Calculated properties

With r2SCAN, we obtain for the (11-20) surface of hexagonal CsVCl3 [P63/mmc] (14.4 Å film) (remark: not the ground state) a max. atomic spin moment ms of 2.614 μ_B. Calculations on ScPdAuAg [I-4m2] with r2SCAN+D3(BJ) yield a volume of 16.7 Å^3/atom. Calculations on a (110) slab of tetragonal RbAgC2 [P4/mmm, tetragonal] (d_slab = 15.8 Å) with PET-OMat-S (machine-learned potential) yield a surface energy of 0.09 J/m2. With rigid-ion Morse (force field), we obtain for a (100) slab of perovskite ErCrO3 (d_slab = 5.5 Å) a surface energy of 2.25 J/m2. Calculations on a (010) slab of monoclinic CoPt2Ni3 [Cm, monoclinic] (d_slab = 6.6 Å) with r2SCAN+rVV10 yield a theoretical band gap of 0.00 eV. Calculations on a (110) slab of tetragonal MnCo4 [I4/m, tetragonal] (d_slab = 3.9 Å) with r2SCAN yield a surface energy of 2.42 J/m2. With HSE06, we obtain for the neutral Sc self-interstitial (Sc_{i}) in monoclinic Sc8FeCu2 [C2/m, monoclinic] (pure-element reservoirs, 33-atom supercell) (remark: doubtful: it includes the strain energy of another functional's geometry) a defect formation enthalpy ΔHf of 3.31 eV. With HSE12, we obtain for a (100) slab of tetragonal SrInAlTe4 [P4/nbm, tetragonal] (d_slab = 4.1 Å) a theoretical direct gap Eg,dir of 2.760 eV. Calculations on Se-site P (P_{Se}) (site 1 of 2) in triclinic ordered MoSe0.5Te1.5 [P1, triclinic] (sublattice concentration 1/4) with HSE06 (remark: doubtful: it includes the strain energy of another functional's geometry) yield a substitutional energy of 1.24 eV. With rMS-RPBEl, we obtain for a neutral Ar interstitial in Ca6AuAg [I4/mmm] (32-atom cell, from the pure elements) (remark: doubtful: it includes the strain energy of another functional's geometry) a defect formation enthalpy ΔHf of 3.08 eV. Calculations on monoclinic Fe3Pd4Ni [C2/m, monoclinic] with r2SCAN yield a density of states within about 0.4 eV of the Fermi energy of 0.647 states/eV per atom, a spin polarization around the Fermi energy of -61.42 % and a max. atomic spin moment ms of 3.478 μ_B. With MACE-MPA-0 (machine-learned potential), we obtain for Ir-site Ru (Ru_{Ir}) in tetragonal VMnIr2 [P4/mmm, tetragonal] (sublattice concentration 1/16) a substitutional energy of 0.68 eV.